First-principles data

intermetallic CaNiIn4 (space group Cmcm), spin polarization neglected by r2SCAN+rVV10 -> density 7.02 g/cm³, cohesive energy 3.34 eV/atom, states at Fermi level 0.326 per eV per atom
zinc blende CdTe by G0W0 from r2SCAN -> calculated band gap by G0W0 1.80 eV; vs experimental value: band gap 1.5 eV (zinc blende)